Computed values

compound & symmetry & case & theory & result \\
\hline
CeMnNi$_{4}$ & F$\bar{4}$3m & Sm$_{Ce}$ center, 1 in every 4 substituted & PBEsol & density of states within about 0.4 eV of the Fermi level 1.257 states/eV per atom; largest spin moment on one atom 5.270 μB \\
Au$_{2}$HgGeS$_{4}$ & Pmn2$_{1}$ & - & r2SCAN & mean electron effective mass 0.55 m_e \\